Computed values

Calculations on a 2D slab of I2 Te2 Zr1 with DFT-r2SCAN yield an ionization energy of 5.59 eV.